Q: What does r2SCAN meta-GGA give for tetragonal TiPdCu (I4mm)?
A: The resistivity times mean free path along worst axis is 19.5 ×10⁻¹⁶ Ω m².

Task: estimate the r2SCAN meta-GGA result for La2NiPt6B (R-3m).
Answer: resistivity times mean free path along worst axis 27.0 ×10⁻¹⁶ Ω m²

Task: estimate the r2SCAN meta-GGA result for La4PtGa3 (Pmm2).
Answer: resistivity times mean free path along worst axis 41.0 ×10⁻¹⁶ Ω m²

Q: What does r2SCAN meta-GGA give for orthorhombic ZrNbFe (Amm2)?
A: The resistivity times mean free path along worst axis is 84.8 ×10⁻¹⁶ Ω m².

Q: What does r2SCAN meta-GGA give for hexagonal Sc6IrBi2 (P-62m)?
A: The resistivity times mean free path along worst axis is 77.6 ×10⁻¹⁶ Ω m² and the spin polarisation of current is 72 %.

Task: estimate the r2SCAN meta-GGA result for monoclinic Ba2Sr3Ag4 (P21/c).
Answer: resistivity times mean free path along worst axis 45.8 ×10⁻¹⁶ Ω m²

Task: estimate the r2SCAN meta-GGA result for orthorhombic Zr2Zn (Cmcm).
Answer: resistivity times mean free path along worst axis 20.0 ×10⁻¹⁶ Ω m²

Q: What does r2SCAN meta-GGA give for Y2RuAuAl4 (Amm2)?
A: The resistivity times mean free path along worst axis is 33.3 ×10⁻¹⁶ Ω m².

Task: estimate the r2SCAN+rVV10 result for orthorhombic La3RuTe (Pnma).
Answer: resistivity times mean free path along worst axis 56.3 ×10⁻¹⁶ Ω m²

Task: estimate the r2SCAN meta-GGA result for tetragonal ordered TiIn0.75Al0.25 (P4/mmm).
Answer: resistivity times mean free path along worst axis 72.2 ×10⁻¹⁶ Ω m²

Q: What does r2SCAN meta-GGA give for tetragonal YTiPd6 (P4/mmm)?
A: The resistivity times mean free path along worst axis is 24.5 ×10⁻¹⁶ Ω m².

Task: estimate the r2SCAN meta-GGA result for orthorhombic yttrium barium copper oxide.
Answer: resistivity times mean free path along worst axis 652 ×10⁻¹⁶ Ω m²

Task: estimate the r2SCAN meta-GGA result for orthorhombic Y2Pt3Zn5 (Cmc21).
Answer: resistivity times mean free path along worst axis 53.9 ×10⁻¹⁶ Ω m²

Q: What does r2SCAN meta-GGA give for hexagonal NdAgPb (P63mc)?
A: The resistivity times mean free path along worst axis is 153 ×10⁻¹⁶ Ω m².

Task: estimate the r2SCAN meta-GGA result for orthorhombic Ba2Pt2Cu (Immm).
Answer: resistivity times mean free path along worst axis 52.3 ×10⁻¹⁶ Ω m²

Q: What does r2SCAN meta-GGA give for tetragonal Pt7InGe2Bi2 (I4/mmm)?
A: The resistivity times mean free path along worst axis is 27.1 ×10⁻¹⁶ Ω m².

Task: estimate the r2SCAN meta-GGA result for monoclinic La3Mg7Rh4 (C2/m).
Answer: resistivity times mean free path along worst axis 31.6 ×10⁻¹⁶ Ω m²

Task: estimate the r2SCAN meta-GGA result for orthorhombic HoOsB4 (Pbam).
Answer: resistivity times mean free path along worst axis 35.2 ×10⁻¹⁶ Ω m²

Task: estimate the r2SCAN meta-GGA result for VCr2C (Cmcm).
Answer: resistivity times mean free path along worst axis 15.8 ×10⁻¹⁶ Ω m²

Q: What does r2SCAN meta-GGA give for rhombohedral Y12ScC7 (R-3)?
A: The resistivity times mean free path along worst axis is 68.3 ×10⁻¹⁶ Ω m² and the spin polarisation of current is -17 %.

Q: What does r2SCAN meta-GGA give for Zr3AuC2 (P63/mmc)?
A: The resistivity times mean free path along worst axis is 30.5 ×10⁻¹⁶ Ω m² and the spin polarisation of current is 8 %.

Q: What does r2SCAN meta-GGA give for orthorhombic HfRhPdPt (Pmmm)?
A: The resistivity times mean free path along worst axis is 12.8 ×10⁻¹⁶ Ω m².

Task: estimate the r2SCAN meta-GGA result for orthorhombic BaPdAl (Pbcm).
Answer: resistivity times mean free path along worst axis 60.9 ×10⁻¹⁶ Ω m²

Q: What does r2SCAN meta-GGA give for orthorhombic FeSn3 (Cmce)?
A: The resistivity times mean free path along worst axis is 23.6 ×10⁻¹⁶ Ω m² and the spin polarisation of current is 74 %.

Q: What does r2SCAN meta-GGA give for rhombohedral Ca2YAl9 (R-3m)?
A: The resistivity times mean free path along worst axis is 20.7 ×10⁻¹⁶ Ω m².

Task: estimate the r2SCAN meta-GGA result for monoclinic Ag2Al (P21/m).
Answer: resistivity times mean free path along worst axis 14.3 ×10⁻¹⁶ Ω m²

Task: estimate the r2SCAN meta-GGA result for tetragonal AgGaAl (I4mm).
Answer: resistivity times mean free path along worst axis 9.29 ×10⁻¹⁶ Ω m²

Task: estimate the r2SCAN meta-GGA result for orthorhombic ordered Hf0.75Zr0.25 (Imm2).
Answer: resistivity times mean free path along worst axis 15.5 ×10⁻¹⁶ Ω m²

Q: What does r2SCAN meta-GGA give for hexagonal PrCdTl (P63/mmc)?
A: The resistivity times mean free path along worst axis is 24.6 ×10⁻¹⁶ Ω m² and the spin polarisation of current is -20 %.

Q: What does r2SCAN meta-GGA give for tetragonal Ir4Zn5 (I4/mmm)?
A: The resistivity times mean free path along worst axis is 10.6 ×10⁻¹⁶ Ω m².

Q: What does r2SCAN meta-GGA give for orthorhombic CoPd2S4 (Imma)?
A: The resistivity times mean free path along worst axis is 24.5 ×10⁻¹⁶ Ω m².

Task: estimate the r2SCAN meta-GGA result for tetragonal Zr4CoAu (P4/mcc).
Answer: resistivity times mean free path along worst axis 26.7 ×10⁻¹⁶ Ω m²